DFT results

| formula | case | functional | remark | zero-point energy [eV] |
|---|---|---|---|---|
| gaseous Pt(CO)3(PMe3)⁻ | doublet, in loosely held pieces, anion of: tricarbonyl(trimethylphosphine)platinum | ωB97X-D3(BJ) | - | 3.725 |
| gaseous SbH2(OSiMe3)⁻ | doublet, anion of: dihydrido(trimethylsiloxo)antimony | ωB97X-D3(BJ) | - | 3.431 |
| gaseous Ge(dmae)2⁻ | doublet, rearranged, anion of: bis(2-dimethylaminoethoxo)germanium | ωB97X-D3(BJ) | the ion is at best metastable | 7.827 |
| gaseous CrCp(CO)2(NO) | name: dicarbonyl(cyclopentadienyl)(nitrosyl)chromium | ωB97X-D3(BJ) | - | 3.056 |
| gaseous ScCl2(OSiMe3)⁻ | doublet, anion of: dichloro(trimethylsiloxo)scandium | ωB97X-D3(BJ) | - | 3.185 |
| gaseous Y(OH)(OiPr)2 | name: hydroxodiisopropoxoyttrium | ωB97X-D3(BJ) | - | 5.670 |
| gaseous CoCp(CO)(SMe2) | name: carbonyl(cyclopentadienyl)(dimethyl sulfide)cobalt | ωB97X-D3(BJ) | a ground state's spin is unsure | 4.695 |
| gaseous Ti(OtBu)4 | name: tetrakis(tert-butoxo)titanium | ωB97X-D3(BJ) | - | 13.790 |
| gaseous WOCl4(thf)⁺ | doublet, cation of: tetrachlorooxo(tetrahydrofuran)tungsten | ωB97X-D3(BJ) | - | 3.528 |
| gaseous Sn(hmds)(OH)⁻ | doublet, anion of: (bis(trimethylsilyl)amido)(hydroxo)tin | ωB97X-D3(BJ) | - | 6.563 |
| gaseous La(OEt)3⁺ | doublet, cation of: triethoxolanthanum | ωB97X-D3(BJ) | - | 5.639 |
| gaseous V(O)Et3 | name: triethyloxovanadium | ωB97X-D3(BJ) | - | 5.350 |
| gaseous RuH(hfac)(CO)2 | name: dicarbonyl(hexafluoroacetylacetonato)hydridoruthenium | ωB97X-D3(BJ) | - | 2.574 |
| gaseous Ti(NCO)(NMe2)3⁻ | doublet, anion of: tris(dimethylamido)(isocyanato)titanium | ωB97X-D3(BJ) | - | 6.956 |